Ge2Sn2Si3C (Amm2, no. 38) by r2SCAN (remark: doubtful: the cell and its end members may not have kept one structure) -> ΔH_mix relative to Ge2Si5C (Amm2) and Ge2Sn5C (Amm2) -3.029 meV atom⁻¹